Calculated properties

We ran PET-OMAD-S+D3(BJ) (machine-learned potential) on ordered HgSn₀.₅Si₀.₅P₂ (I4̄) and found that its C44 is 42.46 GPa, its Poisson's ratio from the Hill-averaged bulk and shear moduli is 0.325, its longitudinal sound velocity vl (polycrystalline) is 4.414 km s⁻¹, its S-wave velocity of the polycrystalline material is 2.245 km s⁻¹ and its θD from elastic constants is 266.6 K.
When S (Cmcm) (at 3 GPa) is calculated with r²SCAN+D3(BJ), the electron band mass is 0.53 mₑ.
We ran SCAN on Na₂H₄InO₄F (P4/nmm) and found that its electron band mass is 0.54 mₑ.
We ran r2SCAN on RhCaSe₃ (Cmcm) (+2% biaxial (001) strain at constant perpendicular cell length) and found that its mean nearest-neighbor separation is 2.627 Å, its smallest first-neighbour distance of rhodium is 2.509 Å and its distance from Rh to its farthest first-shell neighbor is 2.542 Å.
When HfAg₃NaTe₄ (P4̄3m) is calculated with PBEsol, the calculated lowest direct band-gap energy E_dir is 1.995 eV.
We ran r2SCAN on Ag₈Fe (I4/mmm) and found that its density of states within about 0.2 eV of the Fermi energy is 0.599 states/eV per atom, its degree of spin polarisation around EF is -56.97 % and its max. atomic spin moment ms is 3.194 Bohr magnetons.
We ran PBEsol on RbBrCl₂ (R3̄m) (-1% isotropic strain within the (0001) plane) and found that its calculated lowest direct band-gap energy E_dir is 2.537 eV.
When MoNb₂HfC₄ (C2/m) is calculated with HSE06, the calculated Eg is 0.00 eV.
We ran r2SCAN on Ru2Co3Si10 (R-3m) (at 2.5 GPa) and found that its lattice parameter a is 3.745 Å, its cell parameter along the c axis is 49.11 Å, its ρ is 5.510 g/cm^3, its mean nearest-neighbor separation is 2.316 Å, its smallest first-neighbour distance of cobalt is 2.236 Å and its distance from Co to its farthest first-shell neighbor is 2.310 Å.
When STO (P4mm) is calculated with rev-vdW-DF2 (remark: doubtful), the directional harmonic mean hole mass ⟨1/mh*⟩⁻¹ is 1.136 mₑ.
When Sc₂LuLa₃O₉ (P3m1) (-1% isotropic strain within the (0001) plane) is calculated with PBEsol, the atomic volume is 13.6 Å³/atom.
When hcp Ru (P63/mmc) (+1.6% biaxial strain in the (0001) plane) is calculated with EAM (force field), the energy difference ΔE with respect to the unstrained lattice is 5.405 meV atom⁻¹ and the half-trace of the in-plane stress tensor (compression negative) is 3.886 GPa.
When Ba2Bi2O5 (Ima2) (-3% biaxial strain in the (001) plane) is calculated with PBEsol, the calculated Eg is 1.10 eV.
When VHf3S4Te4 (P3m1) is calculated with rMS-RPBEl, the calculated Eg is 0.00 eV.
We ran r2SCAN on Ga₂Cu₃Au₃ (Pmmm) and found that its θD from elastic constants is 170.5 K.
When NaK₂P (P6₃/mmc) is calculated with SevenNet-0 (machine-learned potential) (remark: without LO-TO splitting), the top zone-centre optical mode is 172 cm-1.
When Cd2MgSe3 (Immm) is calculated with HSE06, the ρ is 6.058 g/cm^3, the mean nearest-neighbor separation is 2.785 Å, the lattice parameter a is 3.974 Å, the cell length b is 5.619 Å, the cell parameter along the c axis is 11.93 Å and the avg. NN distance at the Cd site (6 neighbors) is 2.829 Å.
We ran PET-OMat-S+D3(BJ) (machine-learned potential) on ordered In₀.₅Ga₀.₅Cl₃ (C2) (lattice parameters set to InAlCl₆ values) and found that its B0 is 19 GPa.
When InYAl2N4 (P3m1) is calculated with LDA (remark: doubtful: it includes the strain energy of another functional's geometry), the formation energy per atom is -1.21 eV atom⁻¹.
When Sn₂TiWSe₈ (C2/m) (lattice parameters set to WTiSn₂S₈ values) is calculated with WC, the calculated Eg is 0.00 eV.
When NbKS₃ (Pm3̄m) is calculated with SCAN, the density of states within about 0.2 eV of the Fermi energy is 0.380 states/eV per atom.
When PtLi₂Cl₆ (Fm3̄m) is calculated with SevenNet-0+D3(BJ) (machine-learned potential), the atomic volume is 22.4 Å³/atom.
We ran r2SCAN on CoGaF₆ (R3̄) (uniaxially strained by +1.5% along [0001]) (remark: doubtful: the run may have ended in a false, metastable or unconverged electronic or spin state) and found that its density of states within about 0.2 eV of the Fermi energy is 0.647 states/eV per atom.
We ran r2SCAN on Co₃Fe₅Ti (Imm2) (remark: doubtful) and found that its net magnetic moment μ is 1.97 μ_B/atom.
When C₆H₁₄N₂O₁₀ (P1̄) is calculated with HSE06+D3(BJ), the calculated Eg is 4.49 eV.
We ran SCAN+rVV10 on C₅₆H₆₂Ge₂ (P1̄) and found that its calculated Eg is 1.44 eV.
When AuNiRh₂Mg₄ (R3̄m) is calculated with r2SCAN, the formation energy per atom is -0.47 eV atom⁻¹.
We ran LAK on TiGeSi2O8 (Pm) and found that its directional harmonic mean hole mass ⟨1/mh*⟩⁻¹ is 1.532 mₑ.
When BiAs₃Se₆ (P2₁/m) is calculated with r2SCAN, the electron band mass is 0.24 mₑ.
We ran AM05 on GaMn₂Nb (Fm3̄m) and found that its net magnetic moment μ is 0.50 μ_B/atom.
When hafnium germanate (Cm) is calculated with MACE-MPA-0 (machine-learned potential), the formation energy per atom is -2.63 eV atom⁻¹.
When Pb₄Sb₆S₁₃ (P1) is calculated with rVV10, the calculated Eg is 0.93 eV.